Relaxed structures from a DFT study of the asymmetric 25.9° tilt grain boundary about [111], (-9 16 -7)/(-1 1 0) in fcc Cu

They can include metastable forms and reference structures, such as a clean host or a free molecule. Learned potentials proposed many of the starting structures, and made any amorphous part.

A form of the boundary (Cu334), relaxed in r2SCAN:
334
Lattice="6.1932 0 -0.0008 -2.0644 20.3581 -0.0136 2.8766 -3.0405 30.7712" pbc="T T T"
Cu 1.024 5.719 0.086
Cu 3.079 17.178 0.089
Cu 1.031 8.246 0.233
Cu 3.087 19.711 0.298
Cu 1.028 10.78 0.404
Cu 5.194 1.87 0.529
Cu 1.037 13.327 0.561
Cu 5.166 4.397 0.719
Cu 1.037 15.858 0.718
Cu 5.151 6.926 0.889
Cu 1.017 18.401 0.914
Cu 5.15 9.452 1.042
Cu 3.119 0.566 1.162
Cu -1.036 12.001 1.201
Cu 3.126 3.075 1.371
Cu -1.013 14.537 1.376
Cu 3.079 5.608 1.536
Cu -1.027 17.073 1.555
Cu 3.081 8.131 1.693
Cu -1.028 19.61 1.779
Cu 3.081 10.667 1.854
Cu 1.084 1.772 2.018
Cu 3.108 13.212 2.016
Cu 1.026 4.286 2.184
Cu 3.134 15.735 2.157
Cu 0.998 6.809 2.348
Cu 3.107 18.298 2.356
Cu 1.008 9.317 2.486
Cu 5.195 0.485 2.619
Cu 1.033 11.901 2.634
Cu 5.2 2.968 2.825
Cu 1.074 14.448 2.818
Cu 5.105 5.506 2.988
Cu 1.077 16.968 2.958
Cu 5.119 8.007 3.167
Cu 1.051 19.529 3.205
Cu 5.15 10.569 3.261
Cu -1.007 13.125 3.448
Cu 3.168 1.691 3.534
Cu 3.05 4.174 3.627
Cu -0.942 15.659 3.655
Cu 3.021 6.703 3.809
Cu -0.992 18.162 3.834
Cu 3.07 9.234 3.942
Cu 1.083 0.371 4.097
Cu 3.108 11.793 4.099
Cu 1.086 2.846 4.349
Cu 3.162 14.329 4.28
Cu 0.894 5.376 4.448
Cu 3.198 16.809 4.361
Cu 0.943 7.864 4.646
Cu 3.14 19.413 4.61
Cu 1.052 10.455 4.652
Cu 1.071 13.063 4.869
Cu 5.241 1.573 5.045
Cu 5.041 4.043 5.03
Cu 1.16 15.596 5.106
Cu 1.1 18.046 5.171
Cu 5.151 9.2 5.349
Cu 5.005 6.552 5.355
Cu 5.197 11.698 5.486
Cu 3.164 0.252 5.557
Cu -0.95 14.298 5.706
Cu 2.848 5.229 5.853
Cu 2.999 7.893 6.043
Cu 3.159 2.757 6.079
Cu -0.799 16.753 6.118
Cu -0.969 19.216 6.064
Cu 3.193 10.415 6.209
Cu 3.143 12.912 6.355
Cu 1.16 1.359 6.55
Cu 0.736 3.855 6.543
Cu 3.174 17.836 6.47
Cu 3.261 15.46 6.597
Cu 0.809 6.353 6.845
Cu 1.041 9.178 6.765
Cu 1.11 11.572 6.783
Cu 5.258 -0.055 6.97
Cu 1.13 14.259 7.13
Cu 4.653 4.612 7.356
Cu 5.099 8.009 7.415
Cu 1.099 18.945 7.384
Cu 5.322 2.281 7.592
Cu 5.27 12.847 7.618
Cu 5.33 10.462 7.836
Cu 3.103 6.434 7.933
Cu 1.389 16.636 7.927
Cu 3.254 1.012 8.067
Cu -0.841 15.387 8.22
Cu 2.322 4.121 8.251
Cu 1.185 -0.396 8.384
Cu 3.185 9.292 8.357
Cu 3.286 14 8.539
Cu 3.309 18.499 8.641
Cu 1.169 7.909 8.711
Cu 1.286 12.572 8.815
Cu 5.402 6.25 8.922
Cu 6.186 3.996 9.175
Cu 1.36 1.887 9.324
Cu 3.552 11.667 9.359
Cu -0.636 17.672 9.385
Cu 5.364 0.49 9.506
Cu 3.911 2.985 9.532
Cu 3.392 16.261 9.549
Cu 1.298 10.306 9.571
Cu 1.25 14.869 9.662
Cu 1.271 19.29 9.718
Cu 1.493 5.869 9.831
Cu 5.412 8.915 9.756
Cu 5.402 13.399 9.876
Cu 3.457 7.482 9.981
Cu 3.78 5.187 10.739
Cu 1.284 -0.351 10.842
Cu 1.362 17.061 10.801
Cu 3.406 1.061 10.89
Cu 1.741 3.738 10.909
Cu 3.411 9.762 10.946
Cu 5.52 11.165 10.877
Cu 5.425 15.636 10.873
Cu 5.742 2.403 10.992
Cu 3.344 14.114 10.965
Cu 3.432 18.497 10.967
Cu 1.415 8.268 11.087
Cu 1.354 12.639 11.108
Cu 5.65 6.819 11.169
Cu 5.786 4.575 12.145
Cu -0.683 17.786 12.101
Cu 3.427 -1.124 12.181
Cu 5.512 0.291 12.194
Cu 3.692 3.14 12.217
Cu 1.378 10.473 12.224
Cu 3.46 11.929 12.173
Cu 1.302 14.897 12.18
Cu 3.393 16.318 12.15
Cu 1.499 1.691 12.253
Cu 1.611 6.027 12.254
Cu 5.526 9.052 12.264
Cu 5.462 13.419 12.272
Cu 3.556 7.545 12.351
Cu 3.672 5.31 13.441
Cu 5.453 15.622 13.433
Cu 1.356 17.059 13.415
Cu 1.414 -0.452 13.459
Cu 3.543 1 13.503
Cu 5.678 2.428 13.523
Cu 1.596 3.857 13.48
Cu 1.451 8.275 13.536
Cu 3.453 9.77 13.489
Cu 5.497 11.234 13.478
Cu 1.356 12.685 13.531
Cu 3.386 14.142 13.459
Cu 3.46 18.474 13.461
Cu 5.668 6.796 13.563
Cu 3.496 -1.163 14.744
Cu 5.695 4.598 14.734
Cu 1.364 10.494 14.739
Cu 1.327 14.884 14.713
Cu 3.414 16.315 14.711
Cu 5.524 17.76 14.72
Cu 5.608 0.261 14.773
Cu 1.526 1.693 14.79
Cu 3.623 3.154 14.777
Cu 1.553 6.051 14.76
Cu 3.553 7.533 14.789
Cu 5.546 9.028 14.755
Cu 3.407 11.962 14.75
Cu 5.455 13.432 14.755
Cu 1.477 -0.463 16.05
Cu 1.547 3.865 16.015
Cu 3.594 5.335 16.019
Cu 5.637 6.803 16.03
Cu 1.455 8.269 16.015
Cu 3.449 9.764 15.98
Cu 5.448 11.246 16.009
Cu 1.306 12.699 16.035
Cu 3.378 14.142 15.993
Cu 5.475 15.603 15.98
Cu 1.394 17.036 15.996
Cu 3.505 18.46 16.026
Cu 3.588 0.981 16.058
Cu 5.675 2.412 16.057
Cu 5.645 4.611 17.239
Cu 5.55 9.021 17.234
Cu 1.334 10.501 17.207
Cu 1.323 14.868 17.247
Cu 3.542 -1.178 17.308
Cu 1.548 1.674 17.336
Cu 3.616 3.155 17.31
Cu 1.505 6.063 17.292
Cu 3.548 7.526 17.281
Cu 3.33 11.986 17.329
Cu 5.405 13.439 17.289
Cu 3.459 16.296 17.267
Cu 5.587 17.749 17.311
Cu 5.645 0.238 17.355
Cu 3.446 9.752 18.419
Cu 1.54 3.878 18.497
Cu 5.624 6.824 18.545
Cu 1.475 8.245 18.506
Cu 5.39 11.27 18.515
Cu 5.502 15.606 18.516
Cu 3.609 0.979 18.619
Cu 5.7 2.4 18.59
Cu 3.542 5.368 18.597
Cu 1.216 12.721 18.624
Cu 3.309 14.157 18.553
Cu 1.489 17.006 18.575
Cu 3.575 18.421 18.588
Cu 7.685 -0.489 18.668
Cu 1.352 10.477 19.601
Cu 5.648 4.658 19.661
Cu 5.587 9.028 19.682
Cu 3.569 -1.2 19.802
Cu 3.658 3.182 19.804
Cu 3.591 7.534 19.823
Cu 1.26 14.894 19.778
Cu 1.577 1.66 19.897
Cu 1.482 6.132 19.893
Cu 5.261 13.558 19.861
Cu 3.596 16.235 19.88
Cu 5.718 17.648 19.927
Cu 5.639 0.236 19.968
Cu 3.222 12.11 20.031
Cu 3.545 9.815 20.788
Cu 1.599 3.898 20.894
Cu 5.508 11.428 20.939
Cu 1.589 8.381 21.013
Cu 5.731 -1.994 21.052
Cu 5.751 2.427 21.108
Cu 3.61 1.035 21.221
Cu 5.703 6.99 21.199
Cu 3.09 14.311 21.237
Cu 1.637 16.806 21.263
Cu 7.638 -0.375 21.384
Cu 3.449 5.63 21.41
Cu 5.642 15.409 21.446
Cu 0.815 13.3 21.594
Cu 1.599 11.046 21.847
Cu 5.716 4.725 21.954
Cu 3.693 -1.203 22.129
Cu 5.832 9.388 22.058
Cu 3.715 3.297 22.231
Cu 3.816 8.005 22.413
Cu 5.817 17.692 22.386
Cu 7.843 1.91 22.549
Cu 4.68 13.175 22.519
Cu 3.747 16.284 22.703
Cu 5.612 0.661 22.843
Cu 3.899 10.862 22.836
Cu 1.671 6.835 22.934
Cu 1.731 4.449 23.152
Cu 1.679 15.015 23.178
Cu 5.903 -1.649 23.385
Cu 1.903 9.288 23.355
Cu 2.349 12.685 23.414
Cu 5.872 3.037 23.64
Cu 1.744 17.351 23.8
Cu 6.192 10.943 23.924
Cu 5.892 5.724 23.986
Cu 5.96 8.118 24.004
Cu 3.74 1.837 24.172
Cu 6.265 13.442 24.227
Cu 5.841 15.937 24.22
Cu 3.828 -0.539 24.299
Cu 3.859 4.384 24.415
Cu 3.808 6.881 24.56
Cu 7.97 -1.92 24.706
Cu 7.8 0.543 24.651
Cu 4.003 9.403 24.727
Cu 3.842 14.54 24.691
Cu 4.153 12.068 24.916
Cu 7.952 2.998 25.063
Cu 3.838 17.044 25.213
Cu 1.805 5.598 25.284
Cu 1.85 8.097 25.42
Cu 1.997 10.744 25.415
Cu 5.902 -0.75 25.599
Cu 5.842 1.701 25.664
Cu 1.961 13.254 25.739
Cu 1.761 15.724 25.724
Cu 5.931 4.234 25.9
Cu 5.95 6.842 26.118
Cu 6.058 9.433 26.124
Cu 3.861 -2.117 26.159
Cu 6.107 11.92 26.321
Cu 3.803 0.487 26.409
Cu 5.915 14.45 26.42
Cu 3.839 2.968 26.49
Cu 3.893 5.503 26.67
Cu 5.919 16.926 26.673
Cu 3.931 8.063 26.827
Cu 7.994 -0.866 26.935
Cu 3.98 10.594 26.96
Cu 7.944 1.638 27.114
Cu 3.951 13.122 27.143
Cu 3.833 15.605 27.236
Cu 8.009 4.172 27.322
Cu 1.852 6.727 27.508
Cu 5.951 -2.233 27.564
Cu 1.882 9.29 27.603
Cu 5.925 0.328 27.811
Cu 1.896 11.791 27.782
Cu 1.802 14.329 27.945
Cu 5.927 2.849 27.952
Cu 5.968 5.396 28.135
Cu 1.806 16.811 28.151
Cu 5.993 7.98 28.284
Cu 3.894 -1.002 28.413
Cu 6.003 10.487 28.422
Cu 3.867 1.562 28.612
Cu 5.976 13.01 28.586
Cu 3.893 4.084 28.754
Cu 5.917 15.524 28.751
Cu 3.92 6.63 28.916
Cu 8.03 -2.314 28.991
Cu 3.921 9.166 29.077
Cu 8.029 0.224 29.215
Cu 3.922 11.689 29.234
Cu 8.014 2.759 29.394
Cu 3.875 14.222 29.398
Cu 8.038 5.295 29.569
Cu 3.882 16.73 29.607
Cu 1.851 7.845 29.727
Cu 5.984 -1.104 29.856
Cu 1.85 10.371 29.881
Cu 5.964 1.439 30.051
Cu 1.836 12.899 30.05
Cu 5.964 3.97 30.208
Cu 1.808 15.427 30.241
Cu 5.973 6.517 30.365
Cu 3.914 -2.414 30.471
Cu 5.97 9.051 30.536
Cu 3.922 0.119 30.681
Cu 5.977 11.577 30.683

A form of the boundary (Cu332), relaxed in r2SCAN:
332
Lattice="6.1932 0 -0.0014 -2.0644 20.3581 -0.0138 2.8156 -3.0752 30.5819" pbc="T T T"
Cu 0.998 5.731 0.079
Cu 3.095 17.17 0.095
Cu 1.015 8.258 0.241
Cu 3.089 19.707 0.302
Cu 1.035 10.78 0.419
Cu 5.183 1.872 0.521
Cu 1.062 13.317 0.581
Cu 5.142 4.407 0.704
Cu 1.058 15.841 0.734
Cu 5.126 6.934 0.874
Cu 1.026 18.391 0.921
Cu 5.149 9.454 1.044
Cu 3.114 0.568 1.155
Cu -1.014 11.998 1.213
Cu 3.109 3.083 1.353
Cu -0.986 14.528 1.395
Cu 3.051 5.622 1.521
Cu -1.013 17.064 1.556
Cu 3.065 8.141 1.687
Cu 3.096 10.666 1.85
Cu -1.029 19.609 1.77
Cu 1.073 1.774 2.005
Cu 3.136 13.205 2.015
Cu 1.001 4.296 2.167
Cu 3.15 15.725 2.157
Cu 0.972 6.826 2.344
Cu 3.111 18.288 2.353
Cu 1.009 9.334 2.521
Cu 5.187 0.483 2.61
Cu 1.064 11.899 2.669
Cu 5.181 2.971 2.803
Cu 1.096 14.425 2.86
Cu 5.076 5.515 2.969
Cu 1.088 16.947 2.968
Cu 5.101 8.012 3.161
Cu 1.047 19.52 3.196
Cu 5.178 10.572 3.273
Cu 3.155 1.692 3.515
Cu -0.97 13.115 3.475
Cu 3.027 4.18 3.598
Cu -0.928 15.656 3.66
Cu 2.989 6.72 3.801
Cu -0.994 18.159 3.817
Cu 3.063 9.253 3.947
Cu 1.072 0.367 4.078
Cu 3.156 11.793 4.091
Cu 1.069 2.847 4.318
Cu 3.178 14.324 4.268
Cu 0.866 5.386 4.424
Cu 3.201 16.795 4.358
Cu 3.13 19.401 4.596
Cu 0.917 7.89 4.669
Cu 1.091 10.511 4.736
Cu 5.226 1.572 5.022
Cu 5.018 4.043 4.999
Cu 1.106 13.01 4.969
Cu 1.169 15.569 5.152
Cu 1.09 18.027 5.163
Cu 4.969 6.553 5.335
Cu 5.137 9.215 5.339
Cu 3.148 0.242 5.53
Cu 5.272 11.674 5.519
Cu -0.928 14.295 5.701
Cu 2.826 5.214 5.818
Cu 2.963 7.927 6.038
Cu -0.99 19.211 6.04
Cu 3.142 2.746 6.051
Cu -0.827 16.753 6.086
Cu 3.191 10.465 6.225
Cu 3.186 12.919 6.305
Cu 1.14 1.351 6.512
Cu 0.707 3.834 6.507
Cu 3.158 17.819 6.462
Cu 3.247 15.436 6.601
Cu 0.789 6.315 6.809
Cu 1.025 9.293 6.794
Cu 5.227 -0.062 6.937
Cu 1.124 14.169 7.191
Cu 4.625 4.582 7.327
Cu 1.279 11.697 7.295
Cu 5.108 7.999 7.366
Cu 1.063 18.941 7.363
Cu 5.311 2.261 7.578
Cu 5.261 12.827 7.583
Cu 5.302 10.461 7.822
Cu 1.316 16.607 7.81
Cu 3.103 6.42 7.881
Cu 3.22 1.008 8.033
Cu 2.29 4.115 8.209
Cu -0.879 15.347 8.158
Cu 1.138 -0.389 8.348
Cu 3.175 9.249 8.307
Cu 3.212 13.918 8.5
Cu 1.172 7.879 8.635
Cu 3.247 18.513 8.615
Cu 5.395 6.239 8.869
Cu 6.156 3.994 9.148
Cu 3.46 11.626 9.186
Cu 1.321 1.887 9.289
Cu -0.683 17.663 9.284
Cu 1.244 10.334 9.409
Cu 3.342 16.239 9.425
Cu 5.316 0.491 9.48
Cu 3.875 2.978 9.486
Cu 1.215 14.833 9.557
Cu 5.415 8.869 9.695
Cu 1.208 19.302 9.684
Cu 1.487 5.859 9.779
Cu 5.395 13.377 9.774
Cu 3.457 7.45 9.931
Cu 1.407 12.567 10.618
Cu 3.769 5.166 10.702
Cu 5.474 11.146 10.734
Cu 1.33 17.05 10.693
Cu 1.227 -0.34 10.802
Cu 3.383 9.747 10.83
Cu 5.401 15.628 10.762
Cu 3.351 1.069 10.852
Cu 1.708 3.737 10.872
Cu 3.342 14.12 10.872
Cu 3.382 18.5 10.919
Cu 5.696 2.408 10.954
Cu 1.407 8.256 11.002
Cu 5.648 6.791 11.12
Cu 1.339 10.494 12.043
Cu 3.427 11.924 11.999
Cu 1.292 14.847 12.026
Cu 3.371 16.311 12.043
Cu -0.716 17.779 12.003
Cu 3.378 -1.129 12.124
Cu 5.756 4.567 12.129
Cu 5.481 13.375 12.124
Cu 5.456 0.296 12.151
Cu 1.445 1.697 12.216
Cu 3.649 3.135 12.18
Cu 1.599 6.013 12.201
Cu 5.51 9.035 12.174
Cu 3.548 7.523 12.289
Cu 5.463 11.214 13.341
Cu 1.354 12.658 13.28
Cu 3.391 14.12 13.331
Cu 5.446 15.593 13.297
Cu 1.333 17.03 13.294
Cu 1.364 -0.456 13.397
Cu 1.553 3.855 13.447
Cu 3.645 5.298 13.406
Cu 1.43 8.265 13.442
Cu 3.417 9.763 13.36
Cu 3.423 18.466 13.386
Cu 3.486 0.996 13.455
Cu 5.626 2.431 13.489
Cu 5.65 6.775 13.516
Cu 1.329 10.485 14.585
Cu 3.377 11.945 14.592
Cu 5.45 13.398 14.599
Cu 1.322 14.843 14.554
Cu 3.403 16.292 14.587
Cu 5.501 17.737 14.608
Cu 3.457 -1.181 14.659
Cu 5.558 0.261 14.717
Cu 1.468 1.693 14.746
Cu 3.568 3.148 14.732
Cu 5.652 4.59 14.732
Cu 1.527 6.039 14.708
Cu 3.529 7.514 14.725
Cu 5.515 9.009 14.659
Cu 1.286 12.671 15.848
Cu 3.369 14.114 15.849
Cu 5.469 15.568 15.834
Cu 1.422 8.253 15.921
Cu 3.408 9.748 15.856
Cu 5.411 11.222 15.872
Cu 1.379 17.001 15.863
Cu 3.48 18.443 15.921
Cu 1.436 -0.476 15.973
Cu 3.535 0.97 15.994
Cu 5.616 2.418 16.027
Cu 1.487 3.864 15.981
Cu 3.56 5.317 15.989
Cu 5.609 6.776 15.996
Cu 5.508 8.997 17.138
Cu 1.287 10.486 17.064
Cu 5.384 13.406 17.133
Cu 1.311 14.831 17.092
Cu 3.452 16.265 17.125
Cu 3.514 -1.205 17.195
Cu 3.546 3.141 17.25
Cu 1.474 6.048 17.239
Cu 3.52 7.498 17.221
Cu 3.292 11.964 17.174
Cu 5.574 17.717 17.183
Cu 5.605 0.232 17.286
Cu 1.491 1.668 17.283
Cu 5.583 4.603 17.301
Cu 3.39 9.738 18.291
Cu 1.427 8.227 18.406
Cu 5.338 11.248 18.379
Cu 3.288 14.126 18.401
Cu 5.492 15.565 18.365
Cu 1.482 16.966 18.43
Cu 3.567 0.951 18.538
Cu 1.456 3.887 18.457
Cu 5.598 6.768 18.538
Cu 1.182 12.694 18.451
Cu 3.559 18.39 18.456
Cu 7.654 -0.517 18.577
Cu 5.645 2.415 18.554
Cu 3.511 5.337 18.582
Cu 1.289 10.47 19.461
Cu 5.531 9.005 19.578
Cu 1.241 14.854 19.626
Cu 3.555 -1.238 19.662
Cu 3.595 3.142 19.709
Cu 5.23 13.524 19.708
Cu 3.586 16.192 19.728
Cu 1.536 1.634 19.819
Cu 1.464 6.116 19.847
Cu 3.554 7.514 19.75
Cu 5.71 17.602 19.779
Cu 5.607 0.212 19.887
Cu 3.168 12.096 19.879
Cu 5.531 4.695 19.963
Cu 3.481 9.812 20.65
Cu 1.543 3.885 20.807
Cu 5.45 11.402 20.801
Cu 5.729 -2.041 20.896
Cu 1.522 8.393 20.886
Cu 5.722 2.429 21.024
Cu 3.063 14.283 21.095
Cu 1.622 16.771 21.1
Cu 3.595 1.023 21.156
Cu 5.694 6.927 21.171
Cu 7.62 -0.402 21.297
Cu 5.616 15.375 21.292
Cu 3.478 5.635 21.394
Cu 0.781 13.267 21.432
Cu 1.543 11.022 21.712
Cu 5.765 9.382 21.946
Cu 3.69 -1.251 21.965
Cu 3.725 3.344 22.08
Cu 5.8 17.65 22.232
Cu 3.763 8.012 22.274
Cu 7.817 1.914 22.422
Cu 4.648 13.146 22.372
Cu 3.718 16.253 22.548
Cu 3.835 10.842 22.7
Cu 5.622 0.655 22.77
Cu 1.636 6.801 22.758
Cu 1.676 4.435 22.997
Cu 1.626 15.001 23.003
Cu 5.874 -1.68 23.217
Cu 1.83 9.262 23.214
Cu 5.659 5.565 23.286
Cu 2.313 12.68 23.254
Cu 5.814 3.093 23.39
Cu 1.71 17.323 23.644
Cu 5.912 7.969 23.787
Cu 6.148 10.947 23.771
Cu 3.69 1.825 23.979
Cu 3.78 -0.558 24.119
Cu 6.23 13.428 24.073
Cu 5.797 15.91 24.068
Cu 3.751 4.343 24.275
Cu 3.746 6.797 24.355
Cu 7.927 -1.949 24.541
Cu 7.765 0.509 24.494
Cu 3.975 9.335 24.543
Cu 3.795 14.515 24.529
Cu 4.112 12.047 24.762
Cu 7.865 2.966 24.88
Cu 1.665 5.587 25.062
Cu 3.789 17.019 25.05
Cu 1.8 8.047 25.242
Cu 1.968 10.708 25.245
Cu 5.847 -0.766 25.417
Cu 5.768 1.693 25.429
Cu 5.832 4.251 25.612
Cu 1.92 13.218 25.581
Cu 1.712 15.69 25.558
Cu 5.846 6.75 25.844
Cu 6.02 9.371 25.912
Cu 3.807 -2.139 25.985
Cu 3.737 0.466 26.222
Cu 6.071 11.875 26.156
Cu 3.759 2.937 26.312
Cu 5.869 14.414 26.262
Cu 3.782 5.468 26.49
Cu 5.866 16.894 26.503
Cu 3.874 8.009 26.633
Cu 7.931 -0.897 26.763
Cu 3.948 10.542 26.779
Cu 7.865 1.606 26.92
Cu 3.91 13.082 26.982
Cu 7.907 4.147 27.105
Cu 3.782 15.57 27.065
Cu 1.76 6.689 27.307
Cu 5.89 -2.259 27.384
Cu 1.837 9.249 27.42
Cu 5.85 0.315 27.613
Cu 1.862 11.746 27.611
Cu 5.841 2.836 27.72
Cu 1.756 14.291 27.778
Cu 5.874 5.362 27.911
Cu 1.75 16.779 27.971
Cu 5.929 7.928 28.059
Cu 3.826 -1.026 28.227
Cu 5.965 10.435 28.236
Cu 3.787 1.536 28.424
Cu 5.937 12.966 28.414
Cu 3.801 4.056 28.565
Cu 5.865 15.487 28.576
Cu 3.841 6.596 28.731
Cu 7.966 -2.347 28.81
Cu 3.873 9.12 28.893
Cu 7.95 0.197 29.024
Cu 3.886 11.64 29.06
Cu 7.923 2.734 29.185
Cu 3.829 14.179 29.227
Cu 7.951 5.264 29.367
Cu 3.823 16.694 29.425
Cu 1.788 7.807 29.536
Cu 5.912 -1.13 29.66
Cu 1.811 10.328 29.706
Cu 5.879 1.42 29.846
Cu 1.796 12.854 29.876
Cu 5.875 3.945 30
Cu 1.754 15.389 30.059
Cu 5.903 6.482 30.161
Cu 3.848 -2.446 30.279
Cu 5.922 9.004 30.34
Cu 3.842 0.092 30.486
Cu 5.94 11.531 30.501
